First-principles data

r2SCAN run on tetragonal Y2RhAl8 (space group P4/mmm, #123), neutral He(i), 33 atoms/cell finished: maximum atomic displacement in the host lattice = 0.072 Å
optB86b-vdW run on Mg2Ag5Cu (space group Pbam) finished: N(E) within ~0.4 eV of EF = 0.290 states/eV per atom
LDA run on orthorhombic Ga4Al2P4SbAs (space group Cmmm, #65) finished: N(E) within ~0.4 eV of EF = 0.456 states/eV per atom
r2SCAN+rVV10 run on hexagonal La2PdAs2 (space group P6_3/mmc, #194) finished: N(E) within ~0.4 eV of EF = 0.217 states/eV per atom
r2SCAN+D3(BJ) run on monoclinic As3PTe6 (space group Cm, #8) (remark: doubtful: the gap is so narrow that the bands may be inverted) finished: mh* (harmonic average over directions) = 0.145 m_e
HSE06 run on tetragonal Ca2AgGaSe4 (space group I-42m, #121) finished: conduction-band effective mass = 0.22 m_e
r2SCAN+rVV10 run on Y2CrAgC (space group P4/mmm) finished: N(E) within ~0.4 eV of EF = 0.414 states/eV per atom, spin polarisation of the electronic states near the Fermi level = -4.79 %, largest on-site spin moment = 2.466 μ_B
PET-OMat-S (machine-learned potential) run on TiTa3NbC4 (space group Cm) finished: V/N = 12.3 A^3/atom
HSE06 run on rhombohedral HNiOF (space group R3m, #160), neutral V(H), 28 atoms/cell finished: theoretical largest eigenvalue gap in the neighborhood of the Fermi level = 2.715 eV, theoretical electronic gap between occupied and empty levels = 2.192 eV, total magnetic moment per cell = 15 μ_B, largest on-site spin moment = 1.804 μ_B
r2SCAN run on orthorhombic Ta10Ge5Si (space group F222, #22), neutral V(Ta) (11-fold site), 32 atoms/cell finished: average outward relaxation of the first-neighbor shell around the defect = -0.047 Å, maximum atomic displacement in the host lattice = 0.312 Å
RS-DDH run on tetragonal CsKS (space group P4/nmm, #129), neutral V(K), 24 atoms/cell finished: total magnetic moment per cell = 1 μ_B, largest on-site spin moment = 0.223 μ_B
r2SCAN run on In4N2PAs (space group P3m1), neutral N vacancy (site 2 of 2), 32-atom cell finished: N(E) within ~0.4 eV of EF = 0.144 states/eV per atom